At the HSE06 level, V_O with 2 added H near the m-HfO2(001)/a-SiO2 interface (m-HfO2 side of interface 1, defect-interface separation 0.2 Å) (remark: one site in one model; a metastable level; this method missed its lab check) shows a thermodynamic transition level ε(0/-1) referenced to the valence band maximum of monoclinic HfO2 of 5.27 eV and a thermodynamic transition level ε(-1/-2) referenced to the valence band maximum of monoclinic HfO2 of 4.88 eV.